Relaxed structures from a DFT study of C2H2 adsorbed on Al/Co-terminated CoAl(110) precovered with 4.4 CO per nm²

They can include metastable forms and reference structures, such as a clean host or a free molecule. Learned potentials proposed many of the starting structures, and made any amorphous part.

A slab (Al32C6Co32H2O4), relaxed in rev-vdW-DF2 with the first 32 atoms held:
76
Lattice="9.8332 0 0 -3.2777 9.2708 0 0 0 22.5" pbc="T T F"
Al 0 0 6
Co 2.458 0 6
Al 4.917 0 6
Co 7.375 0 6
Co -0.819 2.318 6
Al 1.639 2.318 6
Co 4.097 2.318 6
Al 6.555 2.318 6
Al -1.639 4.635 6
Co 0.819 4.635 6
Al 3.278 4.635 6
Co 5.736 4.635 6
Co -2.458 6.953 6
Al 0 6.953 6
Co 2.458 6.953 6
Al 4.917 6.953 6
Co 0.819 1.159 8.007
Al 3.278 1.159 8.007
Co 5.736 1.159 8.007
Al 8.194 1.159 8.007
Al 0 3.477 8.007
Co 2.458 3.477 8.007
Al 4.917 3.477 8.007
Co 7.375 3.477 8.007
Co -0.819 5.794 8.007
Al 1.639 5.794 8.007
Co 4.097 5.794 8.007
Al 6.555 5.794 8.007
Al -1.639 8.112 8.007
Co 0.819 8.112 8.007
Al 3.278 8.112 8.007
Co 5.736 8.112 8.007
Al 0.004 0.01 9.986
Co 7.372 0.013 10.033
Al 1.646 2.296 9.99
Co 4.103 2.311 10.03
Al 6.557 2.334 10.032
Co 8.998 2.332 10.002
Al -1.64 4.646 9.992
Co 0.828 4.627 10.03
Al 3.275 4.63 10.012
Co 5.728 4.646 10.022
Al 0.001 6.942 10.028
Co 2.471 6.934 10.013
Co -2.462 6.967 10.027
Al 4.903 6.969 10.004
Co -0.815 9.258 9.98
Al 1.637 9.258 10.01
Co 0.822 1.115 11.905
Co 0.824 8.101 11.946
Al 3.274 1.116 12.045
Al 8.181 1.212 12.043
Al 0.075 3.399 11.997
Al 4.939 3.472 12.034
Co 7.435 3.593 12.046
Al 6.46 5.88 11.995
Co 5.728 1.151 12.096
Co 2.465 3.426 12.058
Co -0.888 5.699 12.063
Al 1.594 5.806 12.082
Co 4.063 5.795 12.066
Al -1.589 8.085 12.069
Al 3.261 8.112 12.054
Co 5.746 8.196 12.055
C -1.088 4.257 13.47
C 7.611 5.041 13.471
C 5.69 1.109 13.828
C 2.287 3.215 13.77
C 4.145 5.752 13.802
C 5.951 8.393 13.765
H -0.596 3.912 14.392
H 7.125 5.384 14.397
O 2.168 3.096 14.922
O 6.064 8.495 14.918
O 5.675 1.096 14.99
O 4.215 5.723 14.962

A slab (Al32C6Co32H2O4), relaxed in rev-vdW-DF2 with the first 32 atoms held:
76
Lattice="9.8332 0 0 -3.2777 9.2708 0 0 0 22.5" pbc="T T F"
Al 0 0 6
Co 2.458 0 6
Al 4.917 0 6
Co 7.375 0 6
Co -0.819 2.318 6
Al 1.639 2.318 6
Co 4.097 2.318 6
Al 6.555 2.318 6
Al -1.639 4.635 6
Co 0.819 4.635 6
Al 3.278 4.635 6
Co 5.736 4.635 6
Co -2.458 6.953 6
Al 0 6.953 6
Co 2.458 6.953 6
Al 4.917 6.953 6
Co 0.819 1.159 8.007
Al 3.278 1.159 8.007
Co 5.736 1.159 8.007
Al 8.194 1.159 8.007
Al 0 3.477 8.007
Co 2.458 3.477 8.007
Al 4.917 3.477 8.007
Co 7.375 3.477 8.007
Co -0.819 5.794 8.007
Al 1.639 5.794 8.007
Co 4.097 5.794 8.007
Al 6.555 5.794 8.007
Al -1.639 8.112 8.007
Co 0.819 8.112 8.007
Al 3.278 8.112 8.007
Co 5.736 8.112 8.007
Al 4.917 0.016 10.012
Co -0.805 2.302 10.03
Al 1.658 2.312 10.004
Co 4.09 2.342 10.01
Al 6.567 2.318 10.031
Co 0.823 4.636 10.021
Al 3.281 4.646 9.987
Co 5.747 4.62 10.006
Al 8.196 4.624 9.991
Al -0.015 6.948 10.03
Co 7.366 6.948 10.02
Co 2.424 6.976 10.007
Al 4.895 6.951 9.992
Co -0.82 9.268 10.031
Co 4.115 9.259 10.011
Al 6.553 9.262 10.013
Co 5.742 1.162 11.939
Co 4.053 5.786 11.9
Al 0.108 3.406 11.995
Co -0.887 5.692 12.035
Al 1.607 5.82 12.031
Al 6.455 5.829 11.992
Al -1.637 8.075 12.036
Co 0.843 1.121 12.054
Al 3.305 1.178 12.05
Al 8.161 1.179 12.078
Co 2.523 3.529 12.064
Al 4.978 3.46 12.086
Co 7.464 3.567 12.075
Co 0.808 8.131 12.11
Al 3.257 8.123 12.054
Co 5.696 8.092 12.07
C -1.048 4.24 13.471
C 7.668 5.049 13.47
C 0.808 1.151 13.792
C 2.603 3.809 13.773
C 5.578 7.822 13.779
C 0.799 8.192 13.844
H -0.559 3.899 14.396
H 7.181 5.4 14.391
O 2.63 3.968 14.926
O 5.52 7.647 14.928
O 0.782 1.182 14.953
O 0.778 8.219 15.005

A slab (Al32C6Co32H2O4), relaxed in rev-vdW-DF2 with the first 32 atoms held:
76
Lattice="9.8332 0 0 -3.2777 9.2708 0 0 0 22.5" pbc="T T F"
Al 0 0 6
Co 2.458 0 6
Al 4.917 0 6
Co 7.375 0 6
Co -0.819 2.318 6
Al 1.639 2.318 6
Co 4.097 2.318 6
Al 6.555 2.318 6
Al -1.639 4.635 6
Co 0.819 4.635 6
Al 3.278 4.635 6
Co 5.736 4.635 6
Co -2.458 6.953 6
Al 0 6.953 6
Co 2.458 6.953 6
Al 4.917 6.953 6
Co 0.819 1.159 8.007
Al 3.278 1.159 8.007
Co 5.736 1.159 8.007
Al 8.194 1.159 8.007
Al 0 3.477 8.007
Co 2.458 3.477 8.007
Al 4.917 3.477 8.007
Co 7.375 3.477 8.007
Co -0.819 5.794 8.007
Al 1.639 5.794 8.007
Co 4.097 5.794 8.007
Al 6.555 5.794 8.007
Al -1.639 8.112 8.007
Co 0.819 8.112 8.007
Al 3.278 8.112 8.007
Co 5.736 8.112 8.007
Al 4.93 0.018 10.03
Co 7.365 0.022 10.004
Al 1.626 2.302 9.994
Co 4.083 2.326 10.023
Al 6.548 2.324 9.993
Co 8.99 2.32 10.005
Co 0.807 4.628 10.028
Co 5.724 4.647 10.023
Al 8.183 4.617 10.031
Al 3.257 4.651 10.003
Co -2.423 6.927 10.009
Al 0.005 6.951 10.032
Co 2.462 6.967 10.028
Al 4.928 6.97 9.995
Co -0.783 9.247 10.008
Al -3.258 9.257 9.996
Co 0.845 1.135 11.909
Co 5.768 8.096 11.91
Al 3.277 1.15 12.033
Co 5.797 1.278 12.045
Al -0.042 3.433 12.041
Co 7.282 3.378 12.047
Al 4.799 3.56 11.995
Al 1.632 5.801 12.041
Al 6.567 5.797 12.035
Al 3.308 8.166 12.04
Al 8.312 1.076 12.072
Co 2.394 3.462 12.055
Co -0.824 5.76 12.096
Co 4.091 5.859 12.055
Al -1.651 8.123 12.124
Co 0.856 8.136 12.094
C 7.07 1.952 13.482
C 5.948 2.745 13.475
C 2.338 3.278 13.778
C -0.873 5.61 13.828
C 4.247 5.97 13.778
C 1.005 8.264 13.823
H 7.561 1.602 14.402
H 5.455 3.092 14.397
O 2.321 3.182 14.937
O 4.334 6.014 14.937
O -0.897 5.516 14.986
O 1.104 8.344 14.978

A slab (Al32C6Co32H2O4), relaxed in rev-vdW-DF2 with the first 32 atoms held:
76
Lattice="9.8332 0 0 -3.2777 9.2708 0 0 0 22.5" pbc="T T F"
Al 0 0 6
Co 2.458 0 6
Al 4.917 0 6
Co 7.375 0 6
Co -0.819 2.318 6
Al 1.639 2.318 6
Co 4.097 2.318 6
Al 6.555 2.318 6
Al -1.639 4.635 6
Co 0.819 4.635 6
Al 3.278 4.635 6
Co 5.736 4.635 6
Co -2.458 6.953 6
Al 0 6.953 6
Co 2.458 6.953 6
Al 4.917 6.953 6
Co 0.819 1.159 8.007
Al 3.278 1.159 8.007
Co 5.736 1.159 8.007
Al 8.194 1.159 8.007
Al 0 3.477 8.007
Co 2.458 3.477 8.007
Al 4.917 3.477 8.007
Co 7.375 3.477 8.007
Co -0.819 5.794 8.007
Al 1.639 5.794 8.007
Co 4.097 5.794 8.007
Al 6.555 5.794 8.007
Al -1.639 8.112 8.007
Co 0.819 8.112 8.007
Al 3.278 8.112 8.007
Co 5.736 8.112 8.007
Co 2.464 0.009 10.034
Al 4.932 0.007 9.998
Co -0.82 2.318 10.035
Al 1.64 2.335 9.999
Co 4.097 2.318 9.982
Al 6.554 2.301 9.998
Al -1.641 4.643 10.017
Al 3.262 4.629 9.998
Co 5.73 4.628 10.034
Co 0.797 4.652 10.001
Co -2.458 6.953 9.995
Al -0.007 6.953 10.017
Co 2.458 6.954 10.035
Al 4.924 6.954 10.017
Al -3.276 9.264 10.017
Co 4.119 9.255 10
Co 5.745 1.153 11.923
Co 2.451 3.482 11.923
Co -0.844 5.811 11.989
Co 5.761 8.094 11.989
Al 8.199 1.125 12.064
Co 0.834 1.207 12.061
Al 3.301 1.191 12.057
Al 4.894 3.444 12.058
Co 7.362 3.428 12.061
Al -0.004 3.509 12.064
Al 1.607 5.787 12.064
Co 4.057 5.765 12.061
Al 6.528 5.753 12.05
Co 0.862 8.14 12.061
Al 3.311 8.119 12.064
Al -1.609 8.152 12.05
C -1.883 6.547 13.493
C 6.802 7.359 13.493
C 0.897 1.258 13.792
C 7.308 3.375 13.792
C 4.03 5.692 13.792
C 0.893 8.211 13.792
H -1.458 6.248 14.463
H 6.378 7.659 14.464
O 0.923 1.274 14.954
O 7.283 3.362 14.954
O 4.024 5.665 14.954
O 0.897 8.241 14.954
